First-principles data

r2SCAN predicts that tetragonal GeSbTi (space group P4/nmm) has a ΔE_f of -0.45 eV per atom. G0W0 with spin-orbit coupling gives cubic magnesium arsenide (Mg3As2) (space group Ia-3) a calculated electronic band gap of 2.46 eV. Experimentally, Mg3As2 (Ia-3) has a band gap of 2.6 eV (cubic). HSE06+D3 gives chalcopyrite As2MgSn (space group I-42d) a net magnetization of 0.00 μ_B/atom. r2SCAN+rVV10 predicts that Sc4C3 (space group Pm-3m) has a ΔE_f of -0.45 eV per atom.